{"formula": "Ni3Te2Se4", "sg": "C2/m", "case": "(010) surface, 5.5 Å film", "xc": "r²SCAN+rVV10", "remark": "doubtful: it includes the strain energy of another functional's geometry", "surface formation energy [J m⁻²]": 0.8}
{"formula": "V4Cr3", "sg": "Cm, no. 8", "case": "(010) surface plane, 5.8 Å thick film", "xc": "BLYP", "vacuum work function [eV]": 3.1}
{"formula": "RuBr3", "sg": "P63/mcm, no. 193", "case": "neutral Br interstitial, 24-atom host supercell, Ru-rich regime", "xc": "rVV10", "defect formation energy [eV]": 2.2}
{"formula": "RbZnP", "sg": "P-6m2", "xc": "DFT (LDA)", "CBM effective mass [m₀]": 0.10}
{"formula": "ZnS", "sg": "P3m1, no. 156", "case": "Ru at the Zn position (site 5 of 8), 1 of 24 replaced", "xc": "hybrid DFT (HSE06)", "computed E_gap (HOMO-LUMO) [eV]": 0.771, "net magnetic moment of the simulation cell (spin only) [μ_B]": 2, "highest spin magnetic moment among all atomic sites [μ_B]": 1.390}
{"formula": "AgGaTe2", "sg": "P-4m2, no. 115", "case": "Pb at the Ag position, 1 of 8 replaced", "xc": "hybrid DFT (HSE06)", "substitution energy [eV]": 1.2}
{"formula": "TaCrGaC", "sg": "P-3m1, no. 164", "case": "(11-20) surface plane, 7.5 Å thick film", "xc": "r²SCAN+rVV10", "remark": "doubtful", "vacuum work function [eV]": 4.0}
{"formula": "RuIr3", "sg": "R-3m, no. 166", "case": "(11-20) surface plane, 6.7 Å thick film", "xc": "TM", "vacuum work function [eV]": 4.6}
{"formula": "BeAg2GeSe4", "sg": "I-4", "case": "Bi substituting for Se, 1 in 16", "xc": "PET-OMat-S (machine-learned potential)", "substitution energy [eV]": 1.9}
{"formula": "Ba3SrTa2O9", "sg": "P-3m1, no. 164", "xc": "DFT (r2SCAN)", "remark": "doubtful: the result may have an error that comes from the set-up or the analysis", "directional harmonic mean hole mass ⟨1/mh*⟩⁻¹ [m₀]": 1.677}
{"formula": "Ti3WZn2", "sg": "P4/mmm, no. 123", "case": "Au at the Zn position, 1 of 8 replaced", "xc": "DFT (PBEsol)", "electronic DOS in a window of about ±0.4 eV centered on the Fermi energy [states/eV per atom]": 0.881}
{"formula": "ZnBi2F12", "sg": "P-1, no. 2", "case": "ultrathin sheet, 1L nanosheet", "xc": "DFT (LDA)", "remark": "doubtful: it includes the strain energy of another functional's geometry", "E_f [eV/atom]": -1.9}
{"formula": "Ba2Sc2O2Te3", "sg": "C2/m", "xc": "DFT (PBEsol)", "cell volume per atom [A^3/atom]": 26}
{"formula": "Hf4Zr3Ti", "sg": "Pmn21, no. 31", "case": "(010) surface plane, 12.6 Å thick film", "xc": "hybrid DFT (HSE06)", "remark": "doubtful: it includes the strain energy of another functional's geometry", "surface formation energy [J m⁻²]": 1.9}
{"formula": "Zr2AuZn", "sg": "I4/mmm, no. 139", "case": "neutral Zr interstitial, simulation box of 32 atoms", "xc": "DFT (r2SCAN)", "maximum host-atom displacement Δr_max [angstrom]": 3.656}
{"formula": "Zr4SiC2", "sg": "P21/m", "case": "neutral C interstitial, 28-atom cell", "xc": "DFT (r2SCAN)", "maximum host-atom displacement Δr_max [angstrom]": 0.239}
{"formula": "CsNiI3", "sg": "P63/mmc, no. 194", "case": "(10-10) surface plane, 13.7 Å thick film", "xc": "HSEsol", "remark": "not the ground state", "CBM depth below vacuum [eV]": 3.1}
{"formula": "HfMnIrRh", "sg": "F-43m, no. 216", "case": "(110) surface plane, 4.4 Å thick film", "xc": "DFT (PBEsol)", "average distance from each atom to its closest neighbor [angstrom]": 2.587, "film thickness t from the outermost nuclear positions [angstrom]": 2.360, "minimum atomic pair distance r_min [angstrom]": 2.570}
{"formula": "LuCu2Si2", "sg": "I4/mmm, no. 139", "case": "(100) surface plane, 7.7 Å thick film", "xc": "HSEsol+SOC", "vacuum work function [eV]": 4.4}
{"formula": "V2Ru2Ga", "sg": "Cmcm, no. 63", "case": "(010) surface plane, 10.6 Å thick film", "xc": "r²SCAN+SOC", "computed E_gap [eV]": 0.0}
{"formula": "MgCdSTe", "sg": "R3m, no. 160", "case": "(11-20) surface plane, 10.8 Å thick film", "xc": "DFT (PBEsol)", "ionization potential [eV]": 5.4}
{"formula": "Ce2O2S", "sg": "P-3m1, no. 164", "xc": "HSE12s", "total magnetic moment per atom [μ_B/atom]": 0.4}
{"formula": "Ru3RhAl4", "sg": "P4/mmm, no. 123", "case": "(110) surface plane, 6.3 Å thick film", "xc": "hybrid DFT (HSE06)", "electronic DOS in a window of about ±0.2 eV centered on the Fermi energy [states/eV per atom]": 0.315}
{"formula": "YScPd", "sg": "P-62m", "xc": "DFT (r2SCAN)", "E_f [eV/atom]": -0.7}
{"formula": "MoCuAl4", "sg": "P4/mmm, no. 123", "case": "(101) surface plane, 13.5 Å thick film", "xc": "HISS", "computed E_gap [eV]": 0.0}
{"formula": "SrGaP", "sg": "Pnma, no. 62", "case": "(110) surface plane, 7.7 Å thick film", "xc": "DFT (r2SCAN)", "average distance from each atom to its closest neighbor [angstrom]": 2.589, "film thickness t from the outermost nuclear positions [angstrom]": 7.040, "minimum atomic pair distance r_min [angstrom]": 2.280}
{"formula": "VMn5Ga4", "sg": "P4/mmm, no. 123", "xc": "DFT (PBEsol)", "remark": "without LO-TO splitting", "maximum zone-center phonon frequency (no LO-TO splitting) [cm⁻¹]": 296}
{"formula": "MgLa2Ga2", "sg": "P4/mbm, no. 127", "case": "Zn at the Ga position, 1 of 12 replaced", "xc": "DFT (r2SCAN)", "cell length a [angstrom]": 7.638, "c [angstrom]": 4.635, "average nearest-neighbor distance at the doped site [angstrom]": 2.690, "per-atom volume change ΔV/V0 [%]": -0.052}
{"formula": "Ru7Rh2Pt5", "sg": "P3m1, no. 156", "xc": "DFT (PBEsol)", "E_f [eV/atom]": 0.0}
{"formula": "Ba5In2Sn", "sg": "Fmmm, no. 69", "case": "Si at the Sn position, 1 of 4 replaced", "xc": "DFT (r2SCAN)", "cell length a [angstrom]": 12.69, "lattice constant b [angstrom]": 12.70, "c [angstrom]": 17.43, "average distance from the dopant site to its 8 nearest neighbors [angstrom]": 3.596, "per-atom volume change ΔV/V0 [%]": -1.353}
{"formula": "HoCuS2", "sg": "Pnma, no. 62", "case": "(100) surface plane, 6.7 Å thick film", "xc": "hybrid DFT (HSE06)", "remark": "not the ground state", "total magnetic moment per atom [μ_B/atom]": 1.0}
{"formula": "V2Fe3Pt3", "sg": "C222", "xc": "DFT (PBEsol)", "remark": "doubtful", "total magnetic moment per atom [μ_B/atom]": 0.7}